DFT results

Q: What does DFT-HSE06 give for Zn7Ga2Ge3O16 [P2]?
A: The calculated min. direct gap is 3.74 eV.

Task: estimate the HSEsol result for RhNbO4 [Pna21].
Answer: calculated min. direct gap 2.85 eV, calculated E_g (with SOC) 2.71 eV, crystallographic density D_x 6.77 g/cm3 and energy relative to competing phases 33 meV per atom

Q: What does DFT-HSE06 give for NaMoSeS [P-1]?
A: The calculated min. direct gap is 1.25 eV and the calculated E_g (with SOC) is 1.23 eV.

Task: estimate the DFT-HSE06 result for GaHfSe3 [P-3m1].
Answer: calculated min. direct gap 1.91 eV and calculated E_g (with SOC) 0.82 eV